Calculated properties

DFT (r2SCAN) predicts that Co3NiAlSi3 (P1) has a magnetic moment per atom of 0.0 μB/atom.
DFT (r2SCAN) gives cubic LiMgZrAl (F-43m, #216) a magnetic moment per atom of 0.0 μB/atom.
DFT (r2SCAN) predicts that triclinic BiW2Se3SBr2Cl (P1, #1) has a magnetic moment per atom of 0.0 μB/atom.
HSEsol predicts that NaBaZrSbO6 (P4/nmm) has a magnetic moment per atom of 0.0 μB/atom.
DFT (r2SCAN) predicts that orthorhombic Mg3Pt3Au2B (Pmc2_1, #26) has a magnetic moment per atom of 0.0 μB/atom.
r²SCAN+rVV10 gives orthorhombic PbCd2S3 (Pmn2_1, #31) a magnetic moment per atom of 0.0 μB/atom.
DFT (r2SCAN) predicts that trigonal Mo3Au2N2 (P-3m1, #164) has a magnetic moment per atom of 0.0 μB/atom.
DFT (r2SCAN) gives PtSnF6 (R-3) a magnetic moment per atom of 0.0 μB/atom.
DFT (r2SCAN) gives TaMo4Si (P42/mmc) a magnetic moment per atom of 0.0 μB/atom.
DFT (r2SCAN) gives cubic TlIn2O4 (Fd-3m, #227) a magnetic moment per atom of 0.0 μB/atom.
DFT (r2SCAN) predicts that Co5Ge2Sb (I4/mcm) has a magnetic moment per atom of 0.0 μB/atom.
DFT (r2SCAN) predicts that cubic NaZrTi6N8 (Fm-3m, #225) has a magnetic moment per atom of 0.0 μB/atom.
hybrid DFT (HSE06) predicts that hexagonal InAlO3 (P6_3/mmc, #194) has a magnetic moment per atom of 0.0 μB/atom.
DFT (r2SCAN) predicts that SrLaAl2O5F (Cmcm) has a magnetic moment per atom of 0.0 μB/atom.
SCAN predicts that cubic Pb2Rh2O7 (Fd-3m, #227) has a magnetic moment per atom of 0.0 μB/atom.
DFT (r2SCAN) gives tetragonal CoSn2 (cobalt distannide) (I4/mcm, #140) a magnetic moment per atom of 0.0 μB/atom.